Simulation summary

gaseous NiHI (name: hydridoiodonickel) was studied in ωB97X-D3(BJ), where its interatomic distance d(Ni-H) equals 1.512 angstrom, its interatomic distance d(Ni-I) equals 2.426 angstrom and its angle H-Ni-I equals 148 degrees.
Within ωB97X-D3(BJ), gaseous NiHI⁺ (doublet, rearranged, cation of: hydridoiodonickel) is found to have an interatomic distance d(Ni-H) of 3.081 angstrom, an interatomic distance d(Ni-I) of 2.484 angstrom and an angle H-Ni-I of 31 degrees.
the gas-phase ligand-exchange reaction NiCl2 + BH3 → NiHCl + BH2Cl was studied in ωB97X-D3(BJ), where its newly formed Ni–H bond distance in product 1 equals 1.52 angstrom, its Mayer bond index for the Ni-H bond formed in the first product equals 0.96 and its Hirshfeld charge of Ni in the first product equals 0.42 e.